Computed values

Within DFT-r2SCAN, GaAs with a Ga$_{0.8}$Si$_{0.2}$O$_{1.16}$N$_{0.29}$ overlayer (remark: a learned potential made the glass; this method failed its lab check) is found to have a gate insulator density ρ$_{ins}$ of 4.208 g/cm³ and an insulator ε$_∞$ of 3.296.

Within r²SCAN+rVV10, an Al(111)/β-YF3-structured YF$_3$(010) stack is found to have a separation between the metal and substrate slabs of 2.12 Å.